Formula  System  Functional  Remark  Shortest bond length Cl-Ru (to the surface) [Å]  Longest bond length Cl-Ru (to the surface) [Å]  Height above the adsorbate-free surface's top heavy atom [Å]
clean Ru(0001) surface  Cl atom (bonded to 3 Ru of the surface) of reacted SiMe3Cl (split into C3H9Si (on Ru) and Cl (on Ru)), 0.99 nm⁻² coverage  r2SCAN+rVV10  other products may be lower  2.45  2.52  1.9